DFT results

We ran PET-MAD-S 1.6 (machine-learned potential) on NaAgCo2O4 in C2/m and found that its bulk modulus B0 is 168 GPa.
We ran GFN1-xTB (tight binding) on B6AsN5 in P31m and found that its bulk modulus B0 is 312 GPa.
When Si3C2Ge in I-4m2 is calculated with DFT (PBE), the bulk modulus B0 is 147 GPa.
We ran MACE-MPA-0 (machine-learned potential) on Co2IrAl3 in P-3m1 and found that its bulk modulus B0 is 205 GPa.